Calculated properties

When GaAlAs2 in P6_3mc, hexagonal is calculated with r2SCAN+D3(BJ), the computed energy band gap is 0.00 eV. We ran HSE06 on Au8In2SnPbSb4 in Cmmm, orthorhombic (shear strain of +1.5% between the [100] and [010] directions) and found that its computed energy band gap is 0.00 eV. When β-Zn2V2O7 (under biaxial strain of -3% in the (001) plane) is calculated with HSEsol, the computed energy band gap is 3.70 eV. We ran HSE06 on NbTa2W5 in Pm, monoclinic and found that its computed energy band gap is 0.00 eV. When HfMo2Se4Te2 in Cm, monoclinic is calculated with BEEF-vdW, the computed energy band gap is 0.00 eV. We ran HSE06 on AlB2-type TiB2 in P6/mmm (+3.38% shear strain between [1-100] and [11-20]) and found that its computed energy band gap is 0.00 eV. Measurements on unstrained TiB2 (P6/mmm) find a band gap of 0 eV (a metal, no gap). When cubic LaAlO3 in Pm-3m (+1% biaxial strain in the (001) plane) is calculated with GW (G₀W₀@PBE), the computed energy band gap is 4.55 eV. Measurements on unstrained LaAlO3 (perovskite, R-3c) find a band gap of 5.6 eV. When fct CoPt (shear strain of +1.12% between the [100] and [001] directions) is calculated with HSE06 (remark: doubtful: it relaxed to a cell whose proportions differ from the given one's by over 8%), the computed energy band gap is 0.00 eV. Experimentally, unstrained CoPt (phase not stated) has a band gap of 0 eV (metallic, no gap). When Cd3Zn5S6Te2 in P3m1, trigonal (under biaxial strain of +1.6% in the (0001) plane) is calculated with r²SCAN, the computed energy band gap is 0.80 eV. When Cs2KWBrCl5 in I4mm, tetragonal is calculated with GGA-PBEsol, the computed energy band gap is 0.00 eV. We ran HSE06 on AgBC4N4 in P-43m (+1.6% biaxial strain in the (001) plane, other dimensions held) and found that its computed energy band gap is 6.15 eV. When LaNbVSi2C in P4/mmm, tetragonal (15 GPa) is calculated with BLYP, the computed energy band gap is 0.00 eV. When Zn3InAlS6 in R3, rhombohedral (constrained to the Zn3InAlSe6 lattice) is calculated with evGW0@PBEsol, the computed energy band gap is 2.89 eV. When ScGa3N2As2 in Cm (at 3 GPa) is calculated with HSE06, the computed energy band gap is 0.35 eV. We ran HSE06 on Ga2Al3P5 in Cm, monoclinic (uniaxial [100] strain of -1.5%) and found that its computed energy band gap is 2.14 eV. When rhodplumsite (Rh3Pb2S2) (under biaxial strain of +0.8% in the (0001) plane) is calculated with rVV10+SOC, the computed energy band gap is 0.00 eV. We ran LDA on MnCoIn in I4mm, tetragonal and found that its computed energy band gap is 0.00 eV. When ScBN2 in R3m is calculated with HSE06, the computed energy band gap is 3.69 eV. We ran rMS-RPBEl on Hf2PdAs4 in P-4m2 and found that its computed energy band gap is 0.00 eV. When Ag2CdSnSTe3 in P1, triclinic is calculated with HSE06, the computed energy band gap is 0.96 eV. We ran RS-DDH on Cs3KRb2O6 in Imm2, orthorhombic (under biaxial strain of +2.4% in the (001) plane) and found that its computed energy band gap is 4.42 eV. When Ag2Al2S3Te in C2, monoclinic (uniaxial [001] strain of -0.8%) is calculated with GW (G₀W₀@HSE06), the computed energy band gap is 3.03 eV. When MgSe in I-43m, cubic is calculated with HSE06, the computed energy band gap is 3.70 eV. As measured, MgSe (zinc blende, F-43m) has a band gap of 4.05 eV (300 K). We ran WC on Cd2MgSe3 in Immm (on the lattice of Ca2MgSe3) and found that its computed energy band gap is 0.00 eV.